DFT results

r2SCAN predicts that a Si dangling bond (backed by three Si, a centre of the Pb family) near the interface of SiO2 on Si(111), model 2 (1.1 Å on the silicon side of interface no. 2) (remark: one site in one model; the same calculation in HSE06 failed its lab check) has a trap energy E_T − E_V for the 0/-1 transition, referenced to the Si valence band of 0.74 eV.